{"formula": "RuIr2ZnGa2Ge2", "sg": "Pnn2", "xc": "r²SCAN", "ρ_calc [g/cc]": 11.57, "formation energy with respect to competing phases [meV/atom]": 29, "cohesive energy per atom [eV/atom]": 4.81}
{"formula": "CaZnAlGe2", "sg": "P3m1", "case": "spin-orbit: if heavy", "xc": "isotropic Eliashberg theory in r2SCAN", "T_c (isotropic Migdal–Eliashberg) [K]": 0.2}
{"formula": "thallium indium sulfide (TlInS2)", "sg": "R-3m", "xc": "r²SCAN", "net magnetization [Bohr magnetons per atom]": 0.00}
{"formula": "IrV7O16(10-1) surface", "sg": "Imm2", "xc": "r²SCAN", "specific surface energy [J/m2]": 0.76}